We ran PBEsol+DMFT on tetragonal TiIrGa₅ intermetallic [P4/mmm] and found that its largest lasting moment of a d shell in the paramagnet is 0.164 μB, its largest instantaneous moment of a d shell is 1.652 μB and its mass enhancement of the quasiparticles is 1.110.
We ran PBEsol+DMFT on Ti2Cu3Ga [Cmmm] and found that its largest lasting moment of a d shell in the paramagnet is 0.457 μB, its largest instantaneous moment of a d shell is 1.709 μB and its mass enhancement of the quasiparticles is 1.317.
We ran PBEsol+DMFT on tetragonal Fe₂CrCSn [P4/mmm] and found that its largest lasting moment of a d shell in the paramagnet is 1.215 μB, its largest instantaneous moment of a d shell is 2.275 μB and its mass enhancement of the quasiparticles is 3.090.
When cubic TaNi intermetallic [Pm3̄m] (lattice parameters set to TaCu values) is calculated with PBEsol+DMFT, the largest lasting moment of a d shell in the paramagnet is 0.148 μB, the largest instantaneous moment of a d shell is 1.064 μB and the mass enhancement of the quasiparticles is 1.216.
We ran PBEsol+DMFT on cubic magnesium titanium oxide (MgTi₂O₄) [Fd3̄m] (uniaxial ε_[111] = +2.4%, ε_⊥ = 0) and found that its largest lasting moment of a d shell in the paramagnet is 0.726 μB, its largest instantaneous moment of a d shell is 1.456 μB and its mass enhancement of the quasiparticles is 1.877.
When trigonal BaMoSbO₆ [P312] is calculated with PBEsol+DMFT, the largest lasting moment of a d shell in the paramagnet is 0.668 μB and the largest instantaneous moment of a d shell is 1.621 μB.
When orthorhombic CrBrI₂ [Ama2] is calculated with PBEsol+DMFT (remark: not the ground state), the largest lasting moment of a d shell in the paramagnet is 3.266 μB and the largest instantaneous moment of a d shell is 3.455 μB.
We ran PBEsol+DMFT on tetragonal gold vanadium oxide (Au₃VO₄) [I4̄2m] and found that its largest lasting moment of a d shell in the paramagnet is 0.025 μB, its largest instantaneous moment of a d shell is 1.521 μB and its mass enhancement of the quasiparticles is 1.004.